{"compound": "TiB2", "space_group": "P6/mmm", "system": "H trapped at a vacancy of B", "method": "PBEsol on rescaled r2SCAN geometries", "remark": "not checked against measurements", "log₁₀(N_vac/N_host) for a trapped H fraction of 0.5 at T = 100 °C": -24.0, "log₁₀(N_vac/N_host) for a trapped H fraction of 0.5 at T = 400 °C": -13.7, "log₁₀(N_vac/N_host) for a trapped H fraction of 0.5 at T = 800 °C": -8.9}
{"compound": "oxygen vacancy in amorphous In–Zn–O (In:Zn = 1:1)", "system": "162-atom cell, configuration 5", "method": "HSE06 + transition-state theory with r2SCAN prefactors", "remark": "a learned potential made the glass; not checked against measurements; corrected for the glass's own relaxation", "log10 of the defect diffusion coefficient in cm²/s for charge state +2 at 100 °C": -18.2, "log10 of the defect diffusion coefficient in cm²/s for charge state +2 at 200 °C": -14.9, "log10 of the defect diffusion coefficient in cm²/s for charge state +2 at 300 °C": -12.8, "log10 of the defect diffusion coefficient in cm²/s for charge state +2 at 400 °C": -11.3}
{"compound": "4H-silicon carbide", "system": "Cl–vacancy complex (Cl_C–V_Si), 4H polytype, charge -1, on the Si site with 4 C at 1.88 to 1.89 Å and the C site with 4 Si at 1.88 to 1.90 Å, atom: Cl with 3 Si at 2.26 to 2.30 Å, part of the defect", "method": "r2SCAN meta-GGA", "net Bader charge on Cl in the ground state [e]": -0.87}
{"compound": "Bi_6 cluster on Ru(0001) with a 1/4 ML (2×2) O overlayer in hcp hollow sites", "system": "most stable structure located, not reacted with the substrate", "method": "r2SCAN+rVV10", "remark": "this method missed its lab check; a larger cell may hold a lower, longer shape; the slab's magnetism may be an artefact", "energy gain per atom on clustering of isolated adatoms (positive if clustering is favorable) [eV]": -0.48, "dissociation energy for loss of one atom as an isolated adatom [eV]": -1.68, "per-atom atomisation energy of the adsorbed cluster into gas-phase atoms, leaving the clean slab [eV]": 3.25, "energy to split into supported clusters of 4 and 2 atoms [eV]": -1.87, "energy to split into supported clusters of 3 and 3 atoms [eV]": -2.68}
{"compound": "Si0.5Ge0.5(100) 2×1 with a single H bonded to each dimer atom", "system": "etch step (*Si)2(*SiH)GeF + HF(g) + H2O(g) → (*Si)(*SiH)GeF2 + *SiH + H2O(g) (HF breaking the Ge-Si back bond, with H2O as the proton's relay), initial bond lengths at one Ge site: Ge–F 1.76 Å, Ge–Si 2.40, 2.41, 2.45 Å, cell area 1.22 nm²", "method": "transition-state theory on RPBE//r2SCAN+rVV10", "remark": "r2SCAN+rVV10 missed its lab check on barriers; one random arrangement of the alloy; other bonds change too", "log10 of the rate constant (s⁻¹) from the adsorbed state at 25 °C": -19.2, "log10 of the rate constant (s⁻¹) from the adsorbed state at 250 °C": -6.0}
{"compound": "amorphous SiO2 surface bearing 4.1 OH groups per nm²", "system": "reaction O-H* + Ru(EtCp)2 → O-Ru(EtCp)* + EtCpH (Ru(EtCp)2 = bis(ethylcyclopentadienyl)ruthenium) at a full inhibitor layer of methanesulfonic acid (bound by MeSO3H + OH* → CH3SO3* + H2O; 3.4 per nm²), less one molecule per cell,, lateral cell area 1.45 nm², under 10 Pa of gas", "method": "transition-state theory on r2SCAN+rVV10", "remark": "not checked against measurements; from a constrained structure, not a true saddle; one patch of a glass that a learned potential made; the slab has a lower form; with estimated vibrations", "Arrhenius parameter Ea for the rate constant from the adsorbed state at 250 °C [eV]": 2.92, "log10 of the pre-exponential factor for the reaction from the adsorbed state in s⁻¹ at 250 °C": 11.1, "log10 of the first-order rate constant for reaction of the adsorbed species, in s⁻¹, at 250 °C": -17.0, "log kb (base 10, backward reaction, s⁻¹) at 250 °C": 3.9, "log10 of the reaction probability at 250 °C": -28.0}
{"compound": "reaction Ni(tmeda)Cl2* → Ni(CH3N(CH3)CH2CHN(CH3)CH3)Cl2* + H* on Al/Ni-terminated NiAl(110) precovered with 12.2 Al per nm²", "system": "1.64 nm² cell, tmeda: tetramethylethylenediamine", "method": "r2SCAN+rVV10//rev-vdW-DF2", "remark": "the same calculation in rev-vdW-DF2 missed its lab check on clean surfaces' barriers; the surface itself rearranges; only an estimate, as no saddle converged; may be bound too weakly, as this method favours another spin", "saddle-point energy with respect to the gaseous reactant [eV]": -0.47}
{"compound": "single Ir atom on unsupported monolayer hexagonal BN with one B vacancy at 4% equibiaxial tensile strain", "system": "at the transition state for crossing the sheet", "method": "r2SCAN+rVV10", "vertical distance from the sheet midplane [Å]": 0.00, "Bader charge of Ir [e]": 0.93, "μ_Ir (Hirshfeld) [μ_B]": 0.00, "N↑ − N↓ [μ_B]": 0, "r_min(Ir–N) [Å]": 1.84, "deformation energy of the sheet [eV]": 0.41}
{"compound": "otherwise H-covered Si(110)", "system": "band of the bend of SiH bonded to two Cl and Si (the higher in wavenumber of 2 such; one mode per cell) at the reacting site after the step SiH2Cl2(g) → SiHCl2* + H* (at two bonded surface atoms (bare Si and bare Si)), 1.3 nm² cell", "method": "GGA-PBEsol", "remark": "the product may have lower forms", "wave number (harmonic) [cm^-1]": 734}
{"compound": "glassy InGaZnO4", "system": "O atom (bonded to 1 In, 2 Ga and 1 Zn at 1.86 to 2.37 Å), pristine structure from quench run 4", "method": "r2SCAN with semicore states", "remark": "such values missed their lab check; a learned potential made the glass; the sign means little, as η is near 1", "¹⁷O quadrupolar coupling constant C_Q [MHz]": 2.97}
{"compound": "HCOOH* → HCO* + OH* on Mo(110) precovered with 10.7 F atoms/nm²", "system": "1.12 nm² of surface per periodic cell", "method": "harmonic transition-state theory on rev-vdW-DF2", "remark": "this method missed its lab check on clean surfaces' barriers; the layer has a lower arrangement that the search missed; the barrier may be too high, as the path starts above the reactants' lowest state; the layer rearranges into a higher form than its reference, and a lower one may exist; any barrier to entering the layer is left out", "log₁₀ of the reaction probability per gas-surface collision at 300 °C, without blocking by the layer": 0.0}
{"compound": "freestanding GaN thin film with (11-20) orientation and 3 cation layers derived from the wurtzite structure (P63mc)", "system": "before adsorption", "method": "HSE06 on r2SCAN+rVV10 geometries", "remark": "this method missed its lab check; the k-mesh can miss a band edge", "E_vac − E_VBM(bulk) averaged over both surfaces [eV]": 6.24}
{"compound": "bare (110) face of GaAs", "system": "intact adsorbed EtOH, coverage = 0.74/nm2", "method": "r2SCAN on r2SCAN+rVV10 geometries", "ΔVL on adsorption with respect to the adsorbate-free substrate [eV]": -0.62}
{"compound": "single manganese atom on free-standing graphene with a divacancy whose 4 rim atoms alternate N, O, N, ...", "system": "initial adsorption site, periodic layer of 70 atoms per supercell", "method": "r2SCAN+rVV10", "work function of the atom-bearing side [eV]": 3.54}
{"compound": "reactant-side complex on the gas-phase pathway from MoO2Br2 + cyclo[OSiH2OSiH2OSiH2OSiH2] to MoO2(OSiH2OSiH2OSiH2OSiH2Br)Br", "system": "singlet; second reactant: a molecular model of a siloxane ring of four Si; surface modeled: silica", "method": "ωB97X-D3(BJ)", "Si–Br distance (bond formed in the reaction) [Å]": 4.19, "MBO(Si–Br) for the bond formed during the reaction": 0.00}
{"compound": "amorphous 1:4:1 indium-gallium-zinc oxide", "system": "O atom (neighbours Ga at 1.84 Å (which has 4 O), Ga at 1.90 Å (5 O), Ga at 1.91 Å (3 O); 2.96 Å from the defect) at an O vacancy (charge 0; the missing O was bonded to 1 In and 2 Ga; nearest metals Ga at 1.3 Å, Ga at 1.7 Å, In at 2.5 Å, Ga at 3.1 Å and Ga at 3.4 Å)", "method": "HSE06 on r2SCAN geometries", "remark": "such values missed their lab check; a learned potential made the glass; the sign means little, as η is near 1", "¹⁷O quadrupolar coupling constant C_Q [MHz]": 5.58, "quadrupolar asymmetry": 0.85}
{"compound": "amorphous In-Ga-Zn oxide (In:Ga:Zn = 2:1:2)", "system": "In atom (bonded to 4 O and 1 H; to 5 O without the defect; 2.10 Å from the defect) at an O vacancy holding one H (charge +1; as H on metal; the missing O was bonded to 3 In; nearest metals In at 2.1 Å, In at 2.1 Å, In at 2.6 Å, In at 3.3 Å and Zn at 3.5 Å)", "method": "LAK on r2SCAN geometries", "remark": "such values missed their lab check, which had only other elements; a learned potential made the glass; the sign means little, as η is near 1", "indium-115 quadrupolar coupling C_Q [MHz]": 109}
{"compound": "Y adatom on free-standing N-doped monovacancy graphene, with the 3 atoms around the C vacancy replaced by N", "system": "at the transition state for crossing the sheet", "method": "r2SCAN+rVV10", "remark": "the highest hop lies on one face, not in the crossing", "vertical distance from the sheet midplane [Å]": 1.45, "Bader charge of Y [e]": 1.99, "μ_Y (Hirshfeld) [μ_B]": 0.00, "N↑ − N↓ [μ_B]": 0, "r_min(Y–N) [Å]": 2.17, "r_min(Y–C) [Å]": 2.22}
{"compound": "amorphous indium-zinc oxide (1:5 In:Zn)", "system": "In atom (bonded to 6 O at 2.12 to 2.27 Å), pristine structure from quench run 2", "method": "r2SCAN with semicore states", "remark": "such values missed their lab check, which had only other elements; a learned potential made the glass", "indium-115 quadrupolar coupling C_Q [MHz]": 90}
{"compound": "fully strained Si0.75Ge0.25(001)-(2×1) on the Si lattice, H-covered, in-plane strain −1.0%", "system": "reaction GeH4(g) + H* → GeH3* + H2(g) (exchange with a surface group; the molecule's Ge atom gives one of its own H atoms to the leaving group, and takes the surface's) at a surface Si atom, cell cross-section 2.36 nm² parallel to the surface", "method": "ωB97M-V//r2SCAN+rVV10", "remark": "not checked against measurements; a higher saddle may lie on the way; one random arrangement of the alloy; other bonds change too", "energy barrier measured from the adsorbed state [eV]": 2.24, "ΔE‡ measured from the infinitely separated reactants [eV]": 1.97, "Eb,rev referenced to the adsorbed products [eV]": 2.28, "energetic span of the reaction path, desorption included (largest rise from any state to a later one) [eV]": 2.24}
{"compound": "V_O in a-In-Ga-Zn-O (In:Ga:Zn = 4:1:1)", "method": "DD-PBE0", "remark": "a learned potential made the glass; not checked against measurements; some of its traps are shallow in r2SCAN, and may ionise in a larger cell", "std. dev. over samples of the +2/0 transition energy level, most stable site for each charge [eV]": 0.17}
{"compound": "hafnon (hafnium orthosilicate)", "system": "interstitial H atom (H_i), in the lowest-energy configuration along its migration path", "method": "HSE06 hybrid DFT", "remark": "not checked against measurements", "lowest principal value of the elastic dipole tensor for q = +1, EF = E_VBM (positive = expansive) [eV]": -0.5, "intermediate principal component of the defect elastic dipole in charge state +1, Fermi energy at the valence-band maximum, positive for a defect that expands the host [eV]": 2.6, "largest principal value of the elastic dipole tensor in charge state +1 with the Fermi level at the VBM (positive for lattice expansion) [eV]": 5.9}
{"compound": "isolated neutral N–Sc atom pair", "system": "lowest-lying state found, unrestricted orbitals", "method": "scalar-relativistic LDA", "remark": "the basis may hold a barely bound electron too tightly; unlike r2SCAN's", "number of unpaired electrons (nα − nβ) at r = 0.5 Å": 2}
{"compound": "gas-phase reaction Se(SH)2 → Se(SH) + SH", "method": "PBE0-D3(BJ)", "remark": "not checked against measurements", "ΔH_diss(298 K) of the bond [kJ/mol]": 218.1, "reaction entropy at 298 K and 1 bar [J/(mol K)]": 149}
{"compound": "the gas-phase reaction WO2F → WO2 + F", "method": "a collision-limit estimate on PBE0-D3(BJ) with Lindemann falloff", "remark": "not checked against measurements", "log10 of an upper bound on the rate constant in s⁻¹ at 300 °C, in 100 Pa of N2": -40.4}
{"compound": "aqueous conversion of [Zr(C2O4)(OH)2(H2O)3] (pentagonal bipyramidal, singlet, ligand bound by 2 carboxyl O) to [Zr(C2O4)(OH)2(H2O)4] (dodecahedral, singlet, ligand bound by 2 carboxyl O)", "system": "balanced by liquid water; ligand, in any protonation state: oxalate", "method": "r2SCAN-D4/SMD//B3LYP-D4 with no outer waters", "remark": "not checked against measurements", "standard Gibbs energy change at 25 °C [kJ/mol]": 19.5}
{"compound": "amorphous Ta2O5 with 4.7 OH per nm²", "system": "reaction [C2H3O2]* + HfCl4 → Cl* + [C2H3O2]HfCl3* at a full inhibitor layer of acetic acid (bound by AcOH + OH* → C2H3O2* + H2O; 3.9 per nm²), less one molecule per cell,, 1.27 nm² cell", "method": "ωB97M-V//r2SCAN+rVV10", "remark": "not checked against measurements; in the adsorbed product the ligand only bridges to the surface; one patch of a glass that a learned potential made; the slab has a lower form", "ΔE, separated reactants → adsorbed products [eV]": -2.17}
{"compound": "Ag_Co in CoSi(100) (Co/Si-terminated, site depth 3.0 Å)", "method": "rev-vdW-DF2", "remark": "this method missed its lab check on pure metals", "E_segr from a like site at 4.3 Å depth to this site (negative if exothermic) [eV]": -0.28}
{"compound": "the reaction Si2Cl6* → SiCl2SiCl3* + Cl* on Ni/Si-terminated NiSi(111)", "method": "rev-vdW-DF2", "Cl-Si bond length in the transition state (breaking bond) [Å]": 2.18, "imaginary frequency of the transition state (magnitude, rigid slab) [cm^-1]": 53, "net adsorbate charge at the transition state from Bader analysis [e]": -0.38, "ZPE difference between transition state and initial state [eV]": -0.03}
{"compound": "gaseous RhCl", "system": "name: rhodium monochloride", "method": "PBE0-D3(BJ)//ωB97X-D3(BJ)", "remark": "not checked against measurements", "vertical IE [eV]": 9.00, "adiabatic ionization potential [eV]": 8.91, "vertical electron affinity EA_v [eV]": 1.43, "EA_ad [eV]": 1.50, "negative-ion vertical detachment energy [eV]": 1.52}
{"compound": "bare tungsten(110)", "system": "reaction nPrCOOH → C4H7O* + O* + H* (in which further bonds part too; nPrCOOH = butanoic acid), lateral cell area 1.13 nm², under 10 Pa of gas", "method": "transition-state theory on r2SCAN+rVV10", "remark": "this method missed its lab check on sticking probabilities; other bonds change too; with estimated vibrations", "log kb (base 10, backward reaction, s⁻¹) at 250 °C": -20.7}
{"compound": "adsorbed Ru(PF3)3 on the Ru/Si-terminated (110) surface of CsCl-type RuSi", "method": "rev-vdW-DF2", "remark": "this method missed its lab check", "formation energy (reference phases: Ru(s), HF(g), PH3(g), H2(g)) [eV]": -7.50}